First-principles data

At the an independent-particle absorption spectrum (r2SCAN, shifted to HSE06's gap) level, GeTe (space group P63mc) (gap: HSE06, wavelength: 589, thickness: 500) shows a calculated optical absorption edge minus bandgap of 0.81 eV, an index of refraction n for 589 nm light of 3.36 and a double refraction for 589 nm light of 0.648. In experiments on GeTe (R3m), the refractive index is 6 (polycrystal, 298 K, zero-frequency limit, electronic part only).